Simulation summary

gaseous Ru(dmbd)(CO)2, name: dicarbonyl(2,3-dimethylbutadiene)ruthenium / ωB97X-D3(BJ) / stockholder (Hirshfeld) charge on Ru 0.30 e / Hirshfeld charge on the 2,3-dimethylbutadiene ligand -0.13 e / Hirshfeld charge on each CO ligand -0.09 e
gaseous RuCl2(CO)2⁻, doublet, anion of: dicarbonyldichlororuthenium / ωB97X-D3(BJ) / stockholder (Hirshfeld) charge on Ru 0.26 e / Hirshfeld charge on each Cl atom -0.46 e / Hirshfeld charge on each CO ligand -0.17 e / Hirshfeld N$_{α}$ − N$_{β}$ for the Ru atom 0.99 / Hirshfeld spin on each Cl 0.01 / spin population of each coordinated CO from Hirshfeld analysis 0.00